Simulation summary

crystal  symmetry  system  functional  remark  result
Sm$_{4}$SbSe$_{3}$  I4/mmm  -  DFT (PBEsol)  -  density of states within about 0.2 eV of the Fermi level 4.837 states/eV per atom; spin polarisation near the Fermi level 99.04 %; largest spin moment on one atom 5.596 μB
Ga$_{2}$TiZn  P4/mmm  in the unit cell of MgTiGa$_{2}$  optB88-vdW  -  density of states within about 0.2 eV of the Fermi level 0.352 states/eV per atom; mean Fermi velocity 5.937 10⁵ m/s
Ga$_{2}$CdAu  Cmcm  -  DFT (PBEsol)  -  density of states within about 0.2 eV of the Fermi level 0.309 states/eV per atom
SeTe  C2/m  under biaxial strain of -1% in the (001) plane  DFT-LDA  doubtful: it relaxed to a cell whose proportions differ from the given one's by over 8%  density of states within about 0.2 eV of the Fermi level 0.359 states/eV per atom; mean Fermi velocity 7.858 10⁵ m/s; energy relative to the unstrained cell 0.871 meV/atom; mean in-plane stress, positive in tension -0.557 GPa